formula	space group	case	method	remark	conduction-band effective mass [m_e]	experimental value
zinc sulfide	P63mc	+2.4% axial strain along [11-20] at fixed cross-section	DFT-PBEsol	-	0.16	unstrained ZnS (hexagonal (C6v)): electron mass 0.28 m_e (single crystal)
MgSc2Se2Te2	C2	-	DFT-PBEsol	-	1.32	-
brownmillerite Sr2In2O5	Ima2	-0.8% biaxial strain in the (100) plane	DFT-PBEsol	-	0.30	-
Ga2Cu2Se2TeS	P1	-	DFT-PBEsol	-	0.05	-
C2I4O2Pt2	C2/c	-1.6% equibiaxial strain in (010)	r2SCAN+D3(BJ)	doubtful	2.11	-
SrBaGeAs2	P21	-	DFT (r2SCAN)	-	0.52	-
C2H8FN4O4P	Cc	-1.6% axial strain in the [001] direction	HSE06+D3	-	3.14	-
Zn3S2Te	P63mc	-	DFT (r2SCAN)	-	0.18	-